DFT results

EAM (force field) predicts that Fe3CoPt4 (#12) has a V/N of 13 Å³ per atom.